r²SCAN+U predicts that α-Sr2CrO4 (I4/mmm) has a saturation magnetization of 0.00 T and a ferromagnetic stabilization energy relative to the lowest competing magnetic order of -58 meV per magnetic atom. r²SCAN+U gives MgMnF6 (R-3) (remark: the magnetic order is undecided) a saturation magnetization of 0.37 T and a ferromagnetic stabilization energy relative to the lowest competing magnetic order of 0.0 meV per magnetic atom.